Simulation summary

According to PBEsol, InBN2 in P-4m2 (+0.5% biaxial strain in the (110) plane) has a longitudinal sound speed in the polycrystalline material of 7.561 km/s, a transverse wave speed c_T in a polycrystalline solid of 4.214 km/s and an elastic Debye temperature θ_D of 650.1 K. At the PBEsol level, wurtzite boron nitride (-2.4% (10-10) biaxial strain) shows a longitudinal sound speed in the polycrystalline material of 16.60 km/s, a transverse wave speed c_T in a polycrystalline solid of 10.69 km/s and an elastic Debye temperature θ_D of 1963 K. Experiment gives unstrained BN (w-BN (wurtzite), P63mc) a Debye temperature of 1460 K. Experiment gives unstrained BN (wurtzite, P63mc) a longitudinal speed of sound of 16000 m/s (orientational average, inelastic X-ray scattering) and a transverse speed of sound of 11450 m/s (orientational average, inelastic X-ray scattering). At the PBEsol level, A15 V3As in Pm-3n, No. 223 shows a longitudinal sound speed in the polycrystalline material of 7.058 km/s, a transverse wave speed c_T in a polycrystalline solid of 3.971 km/s and an elastic Debye temperature θ_D of 562.7 K. According to PBEsol, Ta3NbRu4Sb4 in P-43m has a longitudinal sound speed in the polycrystalline material of 5.144 km/s, a transverse wave speed c_T in a polycrystalline solid of 2.602 km/s and an elastic Debye temperature θ_D of 324.6 K. At the PET-OMat-S (machine-learned potential) level, cubic Li2ZnGe in F-43m, No. 216 shows a longitudinal sound speed in the polycrystalline material of 4.702 km/s, a transverse wave speed c_T in a polycrystalline solid of 2.802 km/s and an elastic Debye temperature θ_D of 377.8 K. According to PBEsol, Sc4SN3 in Pm-3m has a longitudinal sound speed in the polycrystalline material of 9.148 km/s, a transverse wave speed c_T in a polycrystalline solid of 5.580 km/s and an elastic Debye temperature θ_D of 786.9 K. At the PBEsol level, MgZnO2 in R-3m (+0.8% uniaxial strain along [1-100]) shows a longitudinal sound speed in the polycrystalline material of 7.294 km/s, a transverse wave speed c_T in a polycrystalline solid of 3.974 km/s and an elastic Debye temperature θ_D of 621.6 K. According to PBEsol, cubic Ba4SeS3 in Pm-3m, No. 221 has a longitudinal sound speed in the polycrystalline material of 4.135 km/s, a transverse wave speed c_T in a polycrystalline solid of 2.343 km/s and an elastic Debye temperature θ_D of 242.4 K.